Computed values

According to DD-PBE0 on HSE06 geometries, Ni on Ti's site in tetragonal SrTiO3 (I4/mcm) (charge -2, spin 1, about C4h symmetry, nucleus: Ti with 6 O at 1.82 to 2.05 Å, 3.85 Å from the atom with the most spin, mean of 6 alike) (remark: hardly checked against measurements for such a metal; some of the distortion may be the host's own) has an isotropic HFCC of titanium-47 of -2.42 MHz and a ⁴⁷Ti anisotropic hyperfine coupling b (A∥ = a + 2b) of -0.35 MHz.